First-principles data

| Compound | Space group | Theory | Result |
|---|---|---|---|
| Bi₄Sc₅Te | No. 87 | PBEsol | bulk modulus 66 GPa |
| YPt2Sn | P63/mmc | r²SCAN+rVV10 | shear modulus 57 GPa; Young's modulus 152 GPa |